Task: estimate the DFT-r2SCAN result for vacancy-mediated migration of Zn in hexagonal NbN [P-6m2, No. 187] (on N's site, paired with a vacancy of N) (remark: not checked against measurements).
Answer: solute-vacancy binding energy (positive if they attract) 0.60 eV

Task: estimate the RPBE on r2SCAN geometries result for vacancy-mediated migration of Re in trigonal W2C [P-31m, No. 162] (on W's site, paired with a vacancy of W) (remark: not checked against measurements).
Answer: solute-vacancy binding energy (positive if they attract) 0.24 eV